triclinic ordered Mg0.6Cd0.2Hg0.2Se0.2Te0.8 (space group P1, No. 1) by r²SCANh (remark: doubtful: it includes the strain energy of another functional's geometry) → energy of mixing from Cd4HgSeTe4 and Mg4HgSeTe4 in the I-4 structure 0.232 meV/atom